Simulation summary

formula, system, method, remark, E − E(N on surface) [eV]
subsurface interstitial N under the Rh(100) surface, "the most weakly bound atom of an adsorbed layer of 10.4 N atoms/nm² (6 per cell), with the others left on the surface, most stable site 2.15 to 4.3 Å deep", RPBE on rescaled rev-vdW-DF2 geometries, "the same calculation in rev-vdW-DF2 missed its lab check on pure metals; reference state: metastable, as a structure with two adatoms bonded lies lower", 0.47